Relaxed structures from a DFT study of an O vacancy near the interface of Al2O3 on Si(001)

They can include metastable forms and reference structures, such as a clean host or a free molecule. Learned potentials proposed many of the starting structures, and made any amorphous part.

A periodic cell (Al54H4O92Si104, charge -2), relaxed in r2SCAN:
254
Lattice="10.8885 0 0 0 10.8885 0 0.0498 0.3116 31.9149" pbc="T T T"
O 1.47 4.208 0.048
O 4.072 6.995 0.097
Si 0.006 0.177 0.495
Si 8.462 2.393 0.47
Si 0.249 5.248 0.543
Si 6.038 10.356 0.494
Si 5.152 5.842 0.552
Si 7.787 8.707 0.645
Si 2.567 3.124 0.695
Si 3.08 8.168 0.684
Si 6.921 1.258 1.816
Si 9.591 4.031 1.822
Si 1.409 6.907 1.814
Si 6.847 6.91 1.837
Si 1.427 1.441 1.894
Si 9.55 9.681 1.861
Si 4.132 4.26 1.977
Si 4.334 9.604 1.983
Si 5.551 2.76 3.132
Si 8.242 5.493 3.125
Si 2.866 0.098 3.204
Si 0.048 8.262 3.162
Si 8.238 0.056 3.339
Si 0.046 2.758 3.284
Si 2.735 5.59 3.307
Si 5.569 8.201 3.367
Si 6.881 4.151 4.531
Si 9.581 6.886 4.546
Si 1.439 9.62 4.539
Si 4.179 1.473 4.591
Si 1.395 4.171 4.629
Si 9.587 1.441 4.671
Si 4.128 6.899 4.673
Si 6.899 9.586 4.709
Si 5.518 5.501 5.944
Si 0.092 0.073 5.96
Si 5.503 0.103 5.994
Si 2.794 2.813 5.96
Si 8.221 2.833 5.973
Si 0.042 5.554 5.965
Si 8.269 8.216 6.004
Si 2.767 8.287 5.976
Si 1.428 1.453 7.334
Si 4.149 4.175 7.321
Si 9.578 4.195 7.342
Si 1.412 6.918 7.337
Si 6.864 6.872 7.337
Si 9.623 9.615 7.336
Si 6.868 1.472 7.352
Si 4.124 9.638 7.35
Si 2.769 0.1 8.716
Si 8.256 0.103 8.689
Si 0.051 2.817 8.689
Si 5.494 2.836 8.696
Si 2.796 5.549 8.677
Si 8.227 5.546 8.716
Si 0.073 8.279 8.711
Si 5.501 8.259 8.684
Si 4.135 1.474 10.048
Si 1.416 4.193 10.036
Si 6.881 9.627 10.041
Si 9.586 1.472 10.097
Si 6.858 4.189 10.071
Si 4.147 6.904 10.071
Si 9.578 6.95 10.059
Si 1.404 9.638 10.103
Si 5.54 0.143 11.365
Si 2.755 2.813 11.387
Si 8.187 2.821 11.439
Si 0.061 5.586 11.369
Si 5.55 5.581 11.44
Si 2.773 8.258 11.42
Si 8.223 8.29 11.438
Si 0.046 0.112 11.479
Si 4.167 4.152 12.693
Si 9.545 4.27 12.705
Si 4.193 9.657 12.675
Si 1.412 1.499 12.822
Si 6.836 1.459 12.845
Si 1.386 6.911 12.791
Si 6.911 6.944 12.86
Si 9.527 9.66 12.857
Si 10.85 2.926 14.043
Si 2.828 5.5 14
Si 5.537 8.399 14.098
Si 2.866 10.972 14.051
Si 5.454 2.838 14.161
Si 8.285 5.561 14.218
Si 10.885 8.259 14.162
Si 8.157 0.139 14.284
Si 4.154 6.954 15.262
Si 1.443 4.178 15.358
Si 1.447 9.653 15.367
Si 9.507 1.659 15.528
Si 6.834 4.185 15.519
Si 4.098 1.461 15.557
Si 9.598 6.938 15.691
Si 6.766 9.671 15.72
Si 0.475 0.596 16.405
Si 2.15 2.276 16.545
Si 5.703 5.894 16.633
Si 2.674 8.119 16.609
Si 0.523 5.802 16.741
Si 7.956 2.736 17.023
Si 7.966 8.094 17.038
Si 5.596 0.43 17.073
O 1.586 6.999 17.209
O 6.847 6.893 17.341
O 6.969 1.388 17.519
H 4.907 5.338 17.746
H 0.162 0.32 17.846
O 3.581 8.733 17.793
O 2.174 2.379 18.226
O 0.41 5.047 18.206
O 8.502 8.756 18.422
O 8.261 3.367 18.467
O 5.194 0.395 18.731
Al 1.074 3.643 19.228
Al 1.616 0.877 19.259
O 1.526 10.049 19.318
Al 7.017 0.925 19.388
Al 3.713 8.318 19.454
O 8.782 0.647 19.615
O 2.514 4.703 19.57
O 5.421 7.668 19.604
O 0.361 2.073 19.733
Al 1.161 6.082 19.702
O 5.442 4.729 19.834
O 7.921 5.658 19.852
Al 8.646 9.679 19.934
Al 6.259 6.209 19.996
O 2.247 7.501 20.023
Al 7.606 3.815 20.117
O 10.687 7.243 20.085
O 6.572 2.321 20.322
O 6.904 10.213 20.333
Al 4.446 0.243 20.405
Al 0.858 8.806 20.369
O 2.902 1.088 20.496
Al 9.826 1.636 20.647
Al 3.912 4.465 20.558
O 0.31 4.713 20.579
Al 9.106 6.696 20.681
O 4.279 9.439 20.715
O 10.174 9.677 20.823
Al 6.021 8.757 20.973
O 9.054 3.179 21.149
O 8.072 8.16 21.096
O 4.142 3.081 21.623
O 6.104 6.658 21.774
O 5.21 0.771 21.939
O 3.408 5.537 21.993
O 10.557 0.977 22.118
Al 2.848 1.922 22.055
Al 5.849 2.537 22.062
O 6.92 4.095 22.058
Al 10.409 4.526 22.117
O 1.373 9.229 22.131
O 9.066 5.757 22.215
O 1.558 3.143 22.381
Al 10.65 10.065 22.545
Al 4.648 6.514 22.741
O 6.224 9.177 22.751
O 7.358 1.714 22.92
Al 8.194 8.492 22.9
Al 6.664 10.974 22.932
Al 8.323 3.167 22.957
Al 2.168 4.695 22.962
Al 7.209 5.62 23.085
O 0.713 5.658 23.052
O 9.982 8.333 23.179
O 2.161 0.926 23.325
O 3.97 8.009 23.273
O 8.359 10.262 23.297
O 10.075 3.268 23.414
Al 2.404 8.792 23.441
Al 0.469 1.951 23.455
O 5.258 2.762 23.977
O 5.471 5.609 23.98
Al 10.898 7.037 23.953
O 7.644 7.186 23.964
O 7.948 4.397 24.302
Al 4.957 9.214 24.291
O 10.832 10.736 24.314
O 2.965 4.199 24.44
O 5.686 10.864 24.502
O 1.449 7.869 24.61
Al 4.732 4.246 24.708
O 3.139 9.776 24.777
Al 9.176 10.496 24.876
Al 2.017 0.468 25.091
Al 5 1.449 25.09
O 0.986 2.135 25.255
O 10.24 6.22 25.364
Al 8.859 5.12 25.585
O 5.691 8.318 25.645
O 3.367 1.601 25.675
Al 7.38 7.714 25.652
O 8.539 9.072 25.727
Al 2.297 3.186 25.852
O 8.531 0.655 26.165
Al 1.999 8.516 26.23
O 4.485 4.372 26.487
O 7.703 6.137 26.454
O 5.806 2.015 26.57
O 1.844 4.941 26.609
O 1.446 10.302 26.576
O 9.876 4.277 26.78
O 3.456 7.475 26.764
Al 0.273 5.817 26.92
Al 3.413 5.744 27.074
Al 7.317 1.406 27.153
O 0.777 7.595 27.204
Al 5.168 8.15 27.423
Al 8.188 9.791 27.381
O 2.725 2.906 27.741
Al 4.692 2.881 27.702
O 7.202 8.327 27.688
Al 9.627 3.031 27.94
Al 0.393 10.882 27.9
O 9.885 9.778 27.97
O 7.921 2.717 28.11
Al 7.578 6.629 28.186
O 7.022 10.935 28.209
O 10.576 1.588 28.341
O 5.621 6.571 28.268
O 4.65 9.487 28.336
O 9.392 6.952 28.546
Al 10.603 8.194 28.507
O 0.493 5.328 28.681
O 4.39 1.381 28.822
Al 1.882 4.278 28.805
O 3.32 5.316 28.848
Al 2.67 1.604 29.039
O 5.594 3.794 28.95
Al 5.424 10.779 29.137
O 1.665 11.069 29.194
O 7.917 5.277 29.314
Al 5.001 5.413 29.438
Al 7.282 3.663 29.533
O 9.846 3.626 29.608
Al 9.786 5.486 29.628
O 1.598 2.816 29.872
O 0.457 8.725 29.911
Al 10.81 2.253 30.125
Al 1.275 9.998 30.652
O 5.721 10.876 30.841
O 5.579 5.488 31.04
O 7.614 3.037 31.087
O 10.321 6.017 31.181
H 8.232 8.628 31.168
O 2.711 9.463 31.393
H 3.418 2.836 31.493
O 9.908 1.772 31.634

A periodic cell (Al54H4O92Si104, charge -1, net moment 1 μB), relaxed in r2SCAN:
254
Lattice="10.8885 0 0 0 10.8885 0 0.0498 0.3116 31.9149" pbc="T T T"
O 1.474 4.207 0.052
O 4.076 6.994 0.097
Si 0.008 0.173 0.494
Si 8.475 2.4 0.453
Si 0.256 5.251 0.537
Si 5.156 5.839 0.544
Si 6.04 10.346 0.488
Si 7.793 8.696 0.638
Si 2.573 3.119 0.682
Si 3.087 8.165 0.688
Si 6.939 1.243 1.805
Si 9.608 4.031 1.82
Si 1.419 6.902 1.811
Si 6.852 6.903 1.832
Si 1.435 1.44 1.893
Si 9.554 9.667 1.863
Si 4.141 4.254 1.966
Si 4.343 9.597 1.985
Si 5.571 2.76 3.118
Si 8.246 5.485 3.12
Si 2.872 0.09 3.199
Si 0.062 8.257 3.161
Si 8.253 0.055 3.341
Si 0.054 2.755 3.286
Si 2.746 5.583 3.3
Si 5.579 8.195 3.364
Si 6.89 4.147 4.528
Si 9.591 6.877 4.534
Si 1.449 9.616 4.538
Si 4.194 1.468 4.572
Si 1.409 4.169 4.622
Si 9.598 1.438 4.672
Si 4.137 6.892 4.666
Si 6.911 9.578 4.7
Si 2.81 2.81 5.946
Si 5.527 5.498 5.938
Si 0.104 0.068 5.957
Si 5.516 0.098 5.98
Si 8.228 2.83 5.969
Si 0.053 5.548 5.956
Si 8.28 8.209 5.995
Si 2.778 8.28 5.97
Si 1.444 1.449 7.324
Si 6.875 1.468 7.344
Si 4.16 4.171 7.314
Si 9.587 4.194 7.334
Si 1.422 6.913 7.329
Si 6.875 6.867 7.329
Si 4.136 9.633 7.34
Si 9.634 9.608 7.328
Si 2.781 0.096 8.707
Si 8.264 0.096 8.678
Si 0.064 2.815 8.677
Si 5.504 2.833 8.69
Si 2.805 5.545 8.668
Si 8.237 5.543 8.709
Si 0.083 8.274 8.704
Si 5.511 8.256 8.676
Si 4.144 1.471 10.038
Si 1.425 4.191 10.026
Si 6.889 9.625 10.032
Si 9.595 1.466 10.081
Si 6.868 4.186 10.063
Si 4.157 6.9 10.061
Si 9.587 6.945 10.051
Si 1.415 9.635 10.092
Si 5.547 0.14 11.359
Si 2.764 2.812 11.38
Si 8.198 2.818 11.431
Si 0.069 5.581 11.363
Si 5.557 5.577 11.433
Si 2.783 8.256 11.414
Si 8.231 8.287 11.431
Si 0.053 10.996 11.469
Si 4.174 4.151 12.688
Si 9.554 4.265 12.7
Si 4.199 9.657 12.671
Si 1.418 1.495 12.811
Si 6.845 1.456 12.837
Si 1.395 6.908 12.783
Si 9.534 9.657 12.849
Si 6.917 6.941 12.852
Si 10.856 2.921 14.045
Si 2.837 5.498 14.001
Si 5.543 8.397 14.098
Si 2.87 10.97 14.052
Si 5.462 2.838 14.158
Si 8.291 5.557 14.216
Si 10.891 8.255 14.158
Si 8.165 11.021 14.279
Si 4.159 6.954 15.263
Si 1.447 4.179 15.358
Si 1.447 9.655 15.364
Si 9.51 1.652 15.526
Si 6.838 4.186 15.519
Si 4.101 1.462 15.556
Si 9.602 6.936 15.687
Si 6.772 9.671 15.72
Si 0.476 0.593 16.41
Si 2.156 2.278 16.558
Si 5.706 5.893 16.638
Si 2.677 8.121 16.611
Si 0.523 5.799 16.748
Si 7.958 2.735 17.03
Si 7.974 8.097 17.039
Si 5.595 0.43 17.082
O 1.585 6.999 17.193
O 6.854 6.896 17.324
O 6.969 1.388 17.516
H 0.166 0.321 17.849
H 4.914 5.335 17.752
O 3.583 8.731 17.794
O 2.17 2.375 18.233
O 0.411 5.044 18.208
O 8.51 8.759 18.419
O 8.262 3.369 18.468
O 5.187 0.399 18.731
Al 1.066 3.644 19.244
Al 1.614 0.876 19.278
O 1.52 10.049 19.312
Al 7.017 0.927 19.396
Al 3.716 8.313 19.457
O 8.781 0.65 19.616
O 2.505 4.701 19.581
O 5.424 7.666 19.601
O 0.356 2.071 19.739
Al 1.157 6.081 19.719
O 5.429 4.732 19.835
O 7.914 5.658 19.855
Al 8.645 9.68 19.936
Al 6.252 6.205 20.012
O 2.244 7.501 20.019
Al 7.607 3.816 20.125
O 10.684 7.244 20.089
O 6.569 2.325 20.322
O 6.901 10.212 20.323
Al 4.444 0.242 20.412
Al 0.855 8.809 20.371
O 2.9 1.086 20.507
Al 3.904 4.467 20.568
O 0.296 4.713 20.582
Al 9.821 1.635 20.656
Al 9.101 6.697 20.686
O 4.279 9.437 20.715
O 10.172 9.681 20.824
Al 6.022 8.757 20.974
O 8.068 8.163 21.096
O 9.05 3.179 21.155
O 4.137 3.081 21.629
O 6.097 6.662 21.782
O 5.21 0.772 21.941
O 3.401 5.54 22.002
O 10.552 0.978 22.126
Al 2.844 1.925 22.065
Al 5.844 2.539 22.066
O 6.914 4.098 22.061
Al 10.401 4.527 22.124
O 1.37 9.231 22.132
O 9.059 5.759 22.22
O 1.553 3.147 22.387
Al 10.647 10.065 22.55
Al 4.64 6.519 22.749
O 6.224 9.18 22.751
O 7.352 1.718 22.926
Al 8.187 8.497 22.902
Al 6.661 10.977 22.942
Al 8.316 3.169 22.965
Al 2.161 4.699 22.971
Al 7.202 5.623 23.091
O 0.706 5.661 23.052
O 9.976 8.337 23.179
O 2.155 0.929 23.332
O 3.965 8.017 23.276
O 8.355 10.265 23.307
O 10.069 3.27 23.42
Al 2.397 8.795 23.445
Al 0.463 1.954 23.461
O 5.248 2.764 23.981
O 5.464 5.613 23.988
Al 10.891 7.041 23.952
O 7.64 7.19 23.968
O 7.939 4.401 24.306
Al 4.95 9.217 24.296
O 10.832 10.733 24.322
O 2.954 4.206 24.452
O 5.676 10.865 24.505
O 1.441 7.869 24.612
Al 4.725 4.248 24.713
O 3.126 9.774 24.79
Al 9.175 10.496 24.884
Al 2.004 0.468 25.096
Al 4.987 1.45 25.092
O 0.975 2.137 25.263
O 10.236 6.224 25.364
Al 8.852 5.128 25.585
O 5.686 8.323 25.649
O 3.356 1.602 25.678
Al 7.375 7.72 25.653
O 8.537 9.075 25.741
Al 2.291 3.182 25.855
O 8.533 0.659 26.174
Al 1.994 8.523 26.229
O 4.479 4.37 26.493
O 7.699 6.145 26.458
O 5.793 2.01 26.575
O 1.839 4.935 26.638
O 1.436 10.311 26.589
O 9.869 4.284 26.778
O 3.449 7.478 26.765
Al 0.266 5.825 26.919
Al 3.417 5.749 27.079
Al 7.308 1.406 27.151
O 0.769 7.602 27.204
Al 5.159 8.155 27.424
Al 8.182 9.792 27.392
O 2.717 2.9 27.745
Al 4.683 2.878 27.705
O 7.187 8.334 27.699
Al 9.608 3.04 27.932
Al 0.377 10.895 27.9
O 9.877 9.786 27.993
O 7.906 2.723 28.107
Al 7.565 6.637 28.187
O 7.014 10.939 28.214
O 5.607 6.57 28.264
O 4.635 9.489 28.343
O 10.555 1.598 28.355
Al 10.6 8.197 28.51
O 9.377 6.967 28.556
O 0.476 5.339 28.685
O 4.378 1.38 28.834
Al 1.87 4.289 28.775
O 3.312 5.318 28.852
Al 2.659 1.611 29.047
O 5.583 3.791 28.956
Al 5.416 10.78 29.136
O 1.633 11.087 29.215
O 7.902 5.288 29.318
Al 4.993 5.413 29.435
Al 7.274 3.67 29.529
O 9.819 3.641 29.605
Al 9.771 5.503 29.627
O 1.582 2.829 29.872
O 0.463 8.702 29.921
Al 10.796 2.288 30.106
Al 1.278 9.983 30.644
O 5.723 10.871 30.84
O 5.582 5.486 31.035
O 7.613 3.037 31.085
O 10.312 6.015 31.187
H 8.244 8.627 31.161
O 2.707 9.475 31.414
H 3.417 2.824 31.481
O 9.928 1.776 31.624

A periodic cell (Al54H4O92Si104), relaxed in r2SCAN:
254
Lattice="10.8885 0 0 0 10.8885 0 0.0498 0.3116 31.9149" pbc="T T T"
O 1.485 4.208 0.097
O 4.111 6.951 0.15
Si 10.881 0.349 0.337
Si 8.398 2.538 0.502
Si 0.275 5.272 0.537
Si 6.045 10.396 0.534
Si 5.21 5.814 0.573
Si 3.094 8.149 0.608
Si 7.802 8.745 0.639
Si 2.587 3.123 0.718
Si 6.918 1.313 1.834
Si 9.577 4.131 1.843
Si 1.425 6.939 1.788
Si 6.866 6.948 1.839
Si 9.622 9.737 1.764
Si 1.408 1.467 1.895
Si 4.288 9.634 1.934
Si 4.159 4.264 1.985
Si 0.067 8.313 3.121
Si 2.852 0.131 3.192
Si 5.564 2.79 3.16
Si 8.249 5.561 3.157
Si 8.294 0.097 3.287
Si 0.041 2.815 3.271
Si 2.756 5.624 3.281
Si 5.547 8.241 3.326
Si 6.893 4.192 4.537
Si 9.605 6.945 4.529
Si 1.447 9.648 4.525
Si 4.182 1.491 4.575
Si 1.409 4.215 4.601
Si 6.919 9.622 4.64
Si 9.602 1.479 4.652
Si 4.138 6.929 4.653
Si 0.104 0.106 5.939
Si 2.798 2.849 5.934
Si 5.524 5.538 5.934
Si 0.061 5.593 5.941
Si 5.531 0.125 5.956
Si 8.231 2.864 5.962
Si 2.778 8.313 5.957
Si 8.27 8.263 5.971
Si 1.442 1.48 7.311
Si 6.877 1.498 7.33
Si 4.156 4.204 7.301
Si 9.594 4.23 7.316
Si 1.427 6.946 7.32
Si 6.879 6.906 7.314
Si 4.147 9.661 7.318
Si 9.628 9.65 7.311
Si 2.788 0.123 8.687
Si 8.261 0.127 8.67
Si 0.063 2.846 8.667
Si 5.503 2.863 8.677
Si 2.804 5.573 8.663
Si 8.239 5.572 8.693
Si 0.078 8.308 8.687
Si 5.513 8.286 8.668
Si 4.145 1.497 10.022
Si 1.427 4.217 10.016
Si 6.872 4.213 10.048
Si 9.591 6.969 10.036
Si 6.889 9.654 10.023
Si 9.595 1.493 10.069
Si 4.16 6.925 10.052
Si 1.42 9.661 10.072
Si 5.543 0.164 11.354
Si 2.767 2.837 11.374
Si 8.198 2.844 11.427
Si 0.067 5.602 11.358
Si 5.558 5.596 11.428
Si 2.784 8.281 11.408
Si 8.232 8.309 11.425
Si 0.053 0.127 11.458
Si 4.179 4.168 12.686
Si 9.557 4.283 12.699
Si 4.199 9.68 12.668
Si 1.421 1.51 12.798
Si 6.847 1.473 12.83
Si 1.399 6.924 12.775
Si 6.92 6.958 12.844
Si 9.538 9.674 12.841
Si 10.857 2.933 14.05
Si 2.841 5.513 14.005
Si 5.545 8.414 14.099
Si 2.868 10.986 14.06
Si 5.462 2.853 14.163
Si 8.289 5.567 14.222
Si 10.89 8.268 14.16
Si 8.166 0.14 14.274
Si 4.161 6.972 15.264
Si 1.452 4.189 15.359
Si 1.442 9.67 15.367
Si 9.507 1.658 15.523
Si 6.837 4.195 15.53
Si 4.104 1.473 15.566
Si 9.605 6.943 15.687
Si 6.778 9.679 15.722
Si 0.466 0.601 16.418
Si 2.156 2.285 16.576
Si 5.701 5.904 16.645
Si 2.677 8.137 16.618
Si 0.525 5.803 16.752
Si 7.957 2.734 17.044
Si 7.981 8.102 17.045
Si 5.594 0.429 17.097
O 1.583 7.01 17.172
O 6.862 6.9 17.31
O 6.969 1.385 17.519
H 4.906 5.355 17.761
O 3.587 8.734 17.801
H 0.152 0.332 17.853
O 2.157 2.364 18.246
O 0.426 5.039 18.202
O 8.519 8.756 18.423
O 8.273 3.361 18.479
O 5.189 0.385 18.738
Al 1.615 0.859 19.299
Al 1.045 3.628 19.261
O 1.498 10.036 19.292
Al 7.021 0.908 19.409
Al 3.727 8.288 19.459
O 8.783 0.635 19.628
O 2.486 4.677 19.607
O 5.436 7.649 19.587
Al 1.151 6.064 19.738
O 0.358 2.046 19.768
O 5.426 4.716 19.828
O 7.921 5.641 19.864
Al 8.647 9.665 19.95
Al 6.256 6.185 20.006
O 2.245 7.484 20.008
Al 7.618 3.797 20.143
O 10.683 7.234 20.101
O 6.573 2.309 20.328
O 6.899 10.19 20.322
Al 4.456 0.21 20.43
Al 0.85 8.799 20.366
O 2.907 1.048 20.516
Al 3.906 4.441 20.565
O 0.249 4.696 20.561
Al 9.822 1.602 20.687
Al 9.104 6.679 20.703
O 4.285 9.404 20.726
O 10.172 9.677 20.84
Al 6.035 8.726 20.985
O 8.075 8.152 21.105
O 9.053 3.152 21.172
O 4.138 3.052 21.618
O 6.107 6.661 21.768
O 5.218 0.745 21.956
O 3.416 5.518 21.997
Al 2.848 1.897 22.07
Al 5.845 2.514 22.069
O 6.92 4.081 22.064
Al 10.396 4.499 22.122
O 1.378 9.219 22.112
O 10.537 0.956 22.172
O 9.054 5.741 22.242
O 1.554 3.13 22.369
Al 10.662 10.037 22.571
Al 4.653 6.503 22.729
O 6.238 9.167 22.764
O 7.355 1.694 22.934
Al 8.184 8.483 22.917
Al 8.314 3.146 22.985
Al 2.178 4.672 22.964
O 0.723 5.63 22.998
Al 6.672 10.954 22.978
Al 7.211 5.603 23.099
O 9.973 8.3 23.184
O 2.143 0.92 23.341
O 3.991 7.994 23.276
O 10.066 3.265 23.433
Al 2.41 8.757 23.409
O 8.361 10.235 23.379
Al 0.479 1.967 23.461
Al 10.877 6.972 23.922
O 5.236 2.747 23.959
O 5.476 5.609 23.969
O 7.615 7.179 23.981
O 7.893 4.358 24.337
Al 4.934 9.203 24.318
O 2.973 4.167 24.444
O 10.875 10.644 24.355
O 1.462 7.789 24.539
O 5.673 10.845 24.53
Al 4.746 4.244 24.692
O 3.116 9.739 24.76
Al 9.223 10.419 24.943
Al 1.948 0.41 25.109
Al 4.978 1.441 25.078
O 0.97 2.122 25.262
O 10.217 6.046 25.269
Al 8.816 5.035 25.634
O 3.351 1.549 25.682
Al 7.359 7.694 25.66
O 5.667 8.349 25.73
Al 2.315 3.127 25.843
O 8.559 9 25.809
O 8.543 0.576 26.227
Al 1.926 8.469 26.166
O 5.847 2.064 26.512
O 4.561 4.454 26.464
O 7.743 6.166 26.516
O 1.878 4.894 26.61
O 1.437 10.218 26.59
O 9.86 4.166 26.814
Al 0.262 5.682 26.811
O 3.421 7.523 26.853
O 0.655 7.452 26.964
Al 7.314 1.388 27.139
Al 3.431 5.76 27.068
Al 8.204 9.779 27.434
Al 5.157 8.167 27.518
O 2.856 2.972 27.721
Al 4.784 2.966 27.651
O 7.123 8.376 27.806
Al 9.716 2.877 28.004
O 9.856 9.736 28.09
O 7.978 2.614 28.171
Al 0.579 10.652 28.168
O 6.912 10.899 28.158
O 5.613 6.61 28.333
Al 7.609 6.676 28.253
Al 10.665 8.146 28.321
O 10.692 1.441 28.483
O 0.481 5.355 28.616
Al 1.888 4.325 28.749
O 9.396 7.038 28.688
O 4.41 9.44 28.656
O 4.545 1.479 28.821
O 5.657 3.856 28.913
O 3.327 5.363 28.851
O 1.157 8.956 28.987
Al 2.826 1.784 29.071
O 2.12 11.14 29.074
Al 5.452 10.865 29.189
O 7.983 5.26 29.285
Al 7.331 3.662 29.514
Al 5.007 5.418 29.462
Al 2.726 9.518 29.501
O 9.926 3.572 29.634
Al 9.824 5.458 29.614
O 1.657 2.902 29.844
Al 10.904 2.18 30.228
O 5.714 10.898 30.877
O 5.616 5.484 31.05
O 7.542 3.149 31.126
O 10.415 6.053 31.137
H 8.181 8.675 31.142
O 2.801 9.259 31.172
H 3.433 2.819 31.515
O 9.798 1.981 31.786
